{"compound": "Y2GeS", "space_group": "R-3m", "method": "HSE06", "incompressibility [GPa]": 72}
{"compound": "VZn7", "space_group": "#225", "method": "PET-OMat-S (machine-learned potential)", "incompressibility [GPa]": 80}
{"compound": "ordered AlAs0.6Sb0.4", "space_group": "#44", "method": "PBEsol", "incompressibility [GPa]": 63}
{"compound": "Sr4Sn2SiGe3", "space_group": "Cm", "method": "PBEsol", "incompressibility [GPa]": 45}
{"compound": "Cs4BeSb2", "space_group": "#166", "method": "PET-OMat-S (machine-learned potential)", "incompressibility [GPa]": 10}
{"compound": "Tl2SiCl6", "space_group": "Fm-3m", "method": "WC", "incompressibility [GPa]": 21}
{"compound": "Cd2Ni3Si", "space_group": "#166", "method": "PBEsol", "incompressibility [GPa]": 158}
{"compound": "In2BNAs2", "space_group": "#8", "method": "PBEsol", "incompressibility [GPa]": 89}
{"compound": "AuCuGa2O4", "space_group": "P-6m2", "method": "PBEsol", "incompressibility [GPa]": 172}
{"compound": "ZrTi3C2S2", "space_group": "P3m1", "method": "PBEsol", "incompressibility [GPa]": 190}
{"compound": "Pt4Ge4TeS3", "space_group": "#146", "method": "PBEsol", "incompressibility [GPa]": 143}
{"compound": "TiNbMn4", "space_group": "#216", "method": "SevenNet-0 (machine-learned potential)", "incompressibility [GPa]": 199}
{"compound": "MnPSe", "space_group": "#31", "method": "PBEsol", "incompressibility [GPa]": 161}
{"compound": "PdFeOTe", "space_group": "P4/nmm", "method": "PBEsol", "incompressibility [GPa]": 114}
{"compound": "Ba2CaMgN8", "space_group": "#5", "method": "PET-OMat-S (machine-learned potential)", "incompressibility [GPa]": 42}
{"compound": "In4NP2Sb", "space_group": "#156", "method": "HSE06", "incompressibility [GPa]": 66}